Calculated properties

When gaseous SiMe2(tBu)⁺ (singlet, cation of: (tert-butyl)dimethylsilicon) is calculated with ωB97X-D3(BJ), the zero-point energy is 5.324 eV.
We ran ωB97X-D3(BJ) on gaseous ZrCl2(NEt2) (name: dichloro(diethylamido)zirconium) and found that its zero-point energy is 3.854 eV.
When gaseous SnF2I⁻ (singlet, anion of: difluoroiodotin) is calculated with ωB97X-D3(BJ), the zero-point energy is 0.100 eV.
When gaseous TiBr4⁻ (doublet, anion of: titanium tetrabromide) is calculated with ωB97X-D3(BJ), the zero-point energy is 0.094 eV, the lowest harmonic wavenumber is 30 cm-1 and the highest harmonic wavenumber is 355 cm-1.
We ran ωB97X-D3(BJ) on gaseous GeMeF3⁻ (doublet, anion of: trifluoro(methyl)germane) and found that its zero-point energy is 1.132 eV, its lowest harmonic wavenumber is 72 cm-1 and its highest harmonic wavenumber is 3159 cm-1.
When gaseous O2⁺ (doublet, cation of: oxygen) is calculated with ωB97X-D3(BJ), the zero-point energy is 0.132 eV and the harmonic wavenumber is 2130 cm-1.
We ran ωB97X-D3(BJ) on gaseous BHBr⁻ (singlet, anion of: bromohydridoboron) and found that its zero-point energy is 0.224 eV.
When gaseous SnCl2(SMe2)⁻ (doublet, in loosely held pieces, anion of: dichloro(dimethyl sulfide)tin) is calculated with ωB97X-D3(BJ), the zero-point energy is 2.147 eV.
When gaseous BiH2 (name: bismuth dihydride) is calculated with ωB97X-D3(BJ), the zero-point energy is 0.282 eV.
We ran ωB97X-D3(BJ) on gaseous AlCl2(NEt2)⁺ (doublet, cation of: dichloro(diethylamido)aluminium) and found that its zero-point energy is 3.847 eV.
When gaseous SnH3(NHMe)⁻ (doublet, anion of: trihydrido(methylamido)tin) is calculated with ωB97X-D3(BJ) (remark: the ion is at best metastable), the zero-point energy is 1.902 eV.
We ran ωB97X-D3(BJ) on gaseous GaCl2Br⁻ (doublet, anion of: bromodichlorogallium) and found that its zero-point energy is 0.076 eV.
We ran ωB97X-D3(BJ) on gaseous In(SH) (name: (sulfanyl)indium) and found that its zero-point energy is 0.219 eV.
When gaseous MeNO2⁺ (doublet, cation of: nitromethane) is calculated with ωB97X-D3(BJ), the zero-point energy is 1.310 eV, the lowest harmonic wavenumber is 72 cm-1 and the highest harmonic wavenumber is 3188 cm-1.
We ran ωB97X-D3(BJ) on gaseous Si(OSiH3) (name: (siloxo)silicon) and found that its zero-point energy is 0.811 eV, its lowest harmonic wavenumber is 71 cm-1 and its highest harmonic wavenumber is 2271 cm-1.
We ran ωB97X-D3(BJ) on gaseous MoMeF2 (name: difluoro(methyl)molybdenum) and found that its zero-point energy is 1.051 eV, its lowest harmonic wavenumber is 91 cm-1 and its highest harmonic wavenumber is 3129 cm-1.
We ran ωB97X-D3(BJ) on gaseous Ni(acac) (name: (acetylacetonato)nickel) and found that its zero-point energy is 3.089 eV.
When gaseous Rh(MeCp)(C4H6)⁻ (doublet, rearranged, anion of: (butadiene)(methylcyclopentadienyl)rhodium) is calculated with ωB97X-D3(BJ) (remark: the ion is at best metastable), the zero-point energy is 5.343 eV.
We ran ωB97X-D3(BJ) on gaseous LaI2(OH)⁺ (doublet, rearranged, cation of: hydroxodiiodolanthanum) and found that its zero-point energy is 0.375 eV, its lowest harmonic wavenumber is 62 cm-1 and its highest harmonic wavenumber is 3916 cm-1.
We ran ωB97X-D3(BJ) on gaseous Ru(CO)5⁻ (doublet, anion of: pentacarbonylruthenium) and found that its zero-point energy is 1.054 eV.
When gaseous InBr3⁻ (doublet, anion of: indium tribromide) is calculated with ωB97X-D3(BJ), the zero-point energy is 0.051 eV.
We ran ωB97X-D3(BJ) on gaseous NiH(acac)⁻ (doublet, anion of: (acetylacetonato)hydridonickel) and found that its zero-point energy is 3.170 eV.
We ran ωB97X-D3(BJ) on gaseous PEt2 (name: diethylphosphorus) and found that its zero-point energy is 3.597 eV.
When gaseous SbEt⁺ (doublet, cation of: ethylantimony) is calculated with ωB97X-D3(BJ), the zero-point energy is 1.716 eV and the highest harmonic wavenumber is 3160 cm-1.